Calculated properties

## cubic HfB12 (hafnium dodecaboride) (#225)
r2SCAN meta-GGA results
calculated Eg: 0.00 eV

## hexagonal PaPt2Ga (#194)
r2SCAN meta-GGA results
formation energy from the elements: -1.00 eV/atom